First-principles data

Ti3MoRu2 [P4/mmm, no. 123] by DFT-PBEsol -> near-Fermi-level density of states (DOS, window half-width ≈ 0.2 eV) 0.660 states/eV per atom, Voigt–Reuss–Hill shear modulus 87.97 GPa, isotropic Young's modulus in the Voigt–Reuss–Hill (VRH) scheme 232.4 GPa, C11 358.7 GPa, C12 160.4 GPa, C13 134.4 GPa
alpha-PbO2-type germania, under biaxial strain of -1% in the (010) plane by DFT (LDA) -> strain energy 2.607 meV per atom, avg. in-plane stress (+ = tension) -4.569 GPa
C7H5P [Pc, no. 7] by PET-OMAD-S+D3(BJ) (machine-learned potential) (remark: doubtful: it relaxed to a cell whose proportions differ from the given one's by over 8%) -> enthalpy of formation 0.30 eV per atom
CaCdCu4O6 [Pmm2], +1% biaxial strain in the (001) plane by vdW-DF3-opt1 -> near-Fermi-level density of states (DOS, window half-width ≈ 0.4 eV) 0.292 states/eV per atom
WMoSSe3 [Pm, no. 6], -0.8% [010] uniaxial strain by r²SCAN+D3(BJ) -> average volume per atom 19.8 Å3/atom
HfRh5 [Cmmm], -0.5% biaxial strain in the (001) plane by DFT-PBEsol -> near-Fermi-level density of states (DOS, window half-width ≈ 0.2 eV) 1.137 states/eV per atom, strain energy 0.853 meV per atom, avg. in-plane stress (+ = tension) -1.981 GPa
Ti5ZnGa2 [I4/mmm, no. 139] by SevenNet-0 (machine-learned potential) -> Voigt–Reuss–Hill shear modulus 20.44 GPa, isotropic Young's modulus in the Voigt–Reuss–Hill (VRH) scheme 57.94 GPa, C11 136.4 GPa, C12 97.49 GPa, C13 110.1 GPa, C33 147.6 GPa
Ta2Pd3Pt3 [Pmmm, no. 47] by DFT-HSE06 -> near-Fermi-level density of states (DOS, window half-width ≈ 0.2 eV) 0.243 states/eV per atom
LaBiH2I4 [C2/m, no. 12] by r²SCAN+D3(BJ) -> me* 0.58 m₀
C10H8I2N2Ni [C2/c, no. 15], with the lattice vectors of C10H8I2N2Pt by rVV10 (remark: doubtful) -> mh* (harmonic average over directions) 5.924 m₀
Ag2NiAl3 [P3m1] by EAM (force field) (remark: doubtful: it relaxed to a cell whose proportions differ from the given one's by over 8%) -> K0 103 GPa
InGa3Al4N8 [P3m1], at 6 GPa by DFT-r2SCAN -> average volume per atom 11.1 Å3/atom
AgGaS2 [P3m1], +3% uniaxial strain along [11-20], other dimensions held by SCAN+rVV10 -> mh* (harmonic average over directions) 0.565 m₀, strain energy 4.063 meV per atom, σ (uniaxial, tension positive) 2.317 GPa
TiNi5 [C2/m] by DFT (LDA) -> near-Fermi-level density of states (DOS, window half-width ≈ 0.2 eV) 1.049 states/eV per atom
TaNb11 [Immm, no. 71], under biaxial strain of +1% in the (010) plane by DFT-r2SCAN -> near-Fermi-level density of states (DOS, window half-width ≈ 0.4 eV) 1.391 states/eV per atom, strain energy 1.426 meV per atom, avg. in-plane stress (+ = tension) 1.400 GPa
Zn4In2AsPN8 [Pm] by M11 -> computed VBM–CBM gap 8.15 eV